Simulation summary

When GaSn2Br5 (space group Cmcm) is calculated with r2SCAN, the formation enthalpy is -0.71 eV/atom. We ran r2SCAN on OsAsP (space group Pbca) and found that its formation enthalpy is -0.29 eV/atom. We ran r2SCAN+rVV10 on rhombohedral FeMgLaSrO6 (space group #146) and found that its formation enthalpy is -2.79 eV/atom. We ran r2SCAN+U+rVV10 on Cu6Al7GeO15(OH) (space group Pm) and found that its formation enthalpy is -2.32 eV/atom. We ran r2SCAN+rVV10 on monoclinic TiCu2Cs2GeS6 (space group #5) and found that its formation enthalpy is -1.01 eV/atom. When monoclinic Cd3BaS4 (space group #13) is calculated with r2SCAN, the formation enthalpy is -1.14 eV/atom. We ran r2SCAN on tetragonal Be2Si2C3 (space group #119) and found that its formation enthalpy is -0.12 eV/atom. We ran r2SCAN on tetragonal Ga2CoMg2 (space group #139) and found that its formation enthalpy is -0.06 eV/atom. When tetragonal Cu2Ti3Li (space group #129) is calculated with r2SCAN+rVV10, the formation enthalpy is -0.06 eV/atom. We ran B3LYP on trigonal ordered Cd0.5Zn0.5O (space group #156) and found that its formation enthalpy is -1.35 eV/atom. When tetragonal InNb (space group #129) is calculated with r2SCAN+rVV10, the formation enthalpy is 0.06 eV/atom. We ran r2SCAN+U on triclinic W7MnO24 (space group #2) and found that its formation enthalpy is -2.00 eV/atom. When Mn3TiN4 (space group Pm-3m) is calculated with r2SCAN, the formation enthalpy is -0.93 eV/atom. We ran r2SCAN+rVV10 on Ag5ScIn4Se10 (space group I-42d) and found that its formation enthalpy is -0.61 eV/atom. When Sr3Zn2Ga2As2O5 (space group I4/mmm) is calculated with r2SCAN, the formation enthalpy is -1.93 eV/atom. We ran PBEsol on Lu8O11 (space group Cc) and found that its formation enthalpy is -3.46 eV/atom.